Calculated properties

orthorhombic CdV$_{2}$O$_{6}$ (cadmium metavanadate) (Pbcn)
functional: r2SCAN+rVV10
magnetization M: 0.00 μB/atom